Simulation summary

compound & space group & theory & ΔEf [eV/atom] \\
\hline
cobalt tantalate (CoTa2O6) & C2/m & DFT (PBEsol) & -2.32 \\